First-principles data

- intermetallic La2RhGa in P21/m, (010) surface plane, 7.8-Å-thick slab: PBEsol surface energy per unit area 1.0 J m⁻²
- 6R-TaSe2, N substituting for Se (site 3 of 4), 1 of 16 replaced: vdW-DF2 (remark: doubtful: it includes the strain energy of another functional's geometry) substitutional energy 0.3 eV